DFT-PBEsol gives the Al_Ge defect in Ni7Ge (Fm-3m, cubic) (1 of 4 replaced) an electronic density of states near the Fermi level (within about 0.4 eV) of 1.313 states/eV per atom, a spin polarisation near the Fermi level of -35.10 % and a largest local spin magnetic moment μ_spin of 0.500 μB.
HSE12s predicts that a slab cut parallel to the (110) plane of Ba3Zn2Ge4 (about 8 Å thick, orientation given in the ordered crystal's axes, with magnesium in place of the outermost zinc) has a work function Φ of 2.8 eV.
PBEsol+DMFT predicts that a slab cut parallel to the (001) plane of VFe2Pt2 (~8 Å thick ({110} of the parent tetragonal lattice)) has a maximum PM-phase persistent d-shell moment of 2.371 μB and a max. d-shell μ_inst of 2.670 μB.
r2SCAN+rVV10 gives the Pb_Li defect (site 1 of 2) in Li2ZnSnSe4 (Pc, monoclinic) (1 of 8 replaced) (remark: doubtful: it includes the strain energy of another functional's geometry) a ΔE_sub of 2.8 eV.
DSH predicts that the H_i[0] defect in Ca3InN3 (P63/m, hexagonal) (simulation box of 28 atoms) (remark: doubtful: the k-mesh, or the interpolation on it, may be too coarse) has a total spin moment ms of the cell of 0.500 μB.
HSE06+D3 gives ordered BaTe0.75Se0.25S (Cm, monoclinic) a mean atomic volume of 33 Å^3/atom.
SCAN+rVV10 gives the Bi_In defect in CsCl-type RhIn (1 of 16 replaced) (remark: doubtful: it includes the strain energy of another functional's geometry) a ΔE_sub of 2.2 eV.
HISS predicts that a two-dimensional crystal of ZrS2Br2 has a calculated largest gap near EF of 2.919 eV and a calculated energy gap between occupied and unoccupied states of 2.919 eV.
DFT-PBEsol gives the (100) surface of YAgS2 (C2) (6.6 Å film) a surface energy of 0.5 J m⁻².
GAM gives the ordered Hf0.5Ti0.5NiSi (11-20) surface (R3m, rhombohedral) (film thickness 7.9 Å) (remark: doubtful: the gap is so narrow that the bands may be crossed or inverted) a calculated band gap of 0.1 eV.
DFT-PBEsol gives the V_Cd[0] defect (site 2 of 3) in ordered Cd0.375Zn0.625S0.5Se0.5 (P3m1, trigonal) (simulation box of 48 atoms) (remark: doubtful: the moment doesn't fit the electron count, so bands are partly filled on this k-mesh) a total spin moment ms of the cell of 0.735 μB and a largest local spin magnetic moment μ_spin of 0.084 μB.
hybrid DFT (HSE06) predicts that the ordered Cd0.2Hg0.8Se0.2Te0.8 (100) surface (Imm2, orthorhombic) (film thickness 9.1 Å) has an E_vac − E_CBM of 4.2 eV.